Calculated properties

CuCl(110) slab, reaction Cu(OH)* → Cu vacancy + Cu(OH)(g) at a top Cu atom (originally bonded to 3 Cl), 1.60 nm² cell / rev-vdW-DF2//r²SCAN+rVV10 (remark: not checked against measurements; the whole slab distorted, so it may not be the real surface) / desorption energy of the etch product: 2.85 eV
amorphous InGaZnO_x (In/Ga/Zn molar ratio 3/1/1), O atom (bonded to 1 In and 2 Ga; 2.79 Å from the defect) at an O vacancy holding one H (charge +1; as H on metal; the missing O was bonded to 2 In and 1 Ga; nearest metals Ga at 1.8 Å, In at 2.1 Å, In at 2.6 Å, In at 3.2 Å and In at 3.7 Å) / HSE06 on r²SCAN geometries (remark: such values missed their lab check; a learned potential made the glass) / quadrupole coupling C_Q of ¹⁷O: 3.90 MHz